r2SCAN+rVV10 with HSE06 band edges predicts that tetragonal YSi₂(001)/monoclinic Al₂O₃(100) (remark: this method failed a lab check: a barrier's change between two metals on one substrate) has an electron barrier of 2.80 eV and a hole barrier of 3.84 eV.